optB88-vdW predicts that the (11-20) AlHfN2F surface (P-6m2, no. 187) (slab thickness = 10.0 Å) has a theoretical electronic band gap of 0.4 eV.
DFT (PBEsol) gives a 2D sheet of ordered InSe0.75S0.25 (remark: doubtful) a conduction band minimum below the vacuum level of 4.3 eV.
PBE+D3(BJ) gives a neutral vacant Se site in 1T-TiSe2 (27-atom simulation cell, Ti-rich chemical potentials) a formation energy of 0.7 eV.
hybrid DFT (HSE06) gives a film with its surfaces parallel to the (110) planes of tin platinum telluride SnPtTe4 (~11 Å thick ({100} of the parent cubic lattice), outermost Pt replaced by Ti) an ionization potential (IP) of 5.4 eV.